Crystal, Space group, System, Functional, Formation energy [eV/atom], experiment
cubic ScHf6N8, Fm-3m, -, r2SCAN, -1.93, -
Mg2Be17, R-3m, -, r2SCAN, 0.06, -
trigonal Hf2NbC2N, P-3m1, nonmagnetic calculation, r2SCAN, -1.27, -
CsNaCuTaTe2Se2, Ama2, -, r2SCAN+rVV10, -0.86, -
triclinic In3TaO7, P-1, -, r2SCAN, -2.18, -
tetragonal Mn3FeCo4As2, I4/mmm, -, r2SCAN, -0.26, -
orthorhombic Ir2Ga3, Immm, nonmagnetic calculation, r2SCAN, -0.39, -
Pb2(PO4)Cl, P21/c, -, r2SCAN, -1.96, -
Gd8AgGa7O24, P1, -, r2SCAN, -2.79, -
MnNiSi, F-43m, -, r2SCAN, -0.33, -
IrSbTe, Pmn21, -, r2SCAN+rVV10, -0.47, -
rutile SnO2, -, -, r2SCAN+rVV10, -1.95, "formation enthalpy = -577.6 kJ/mol (tetragonal, 298.15 K)"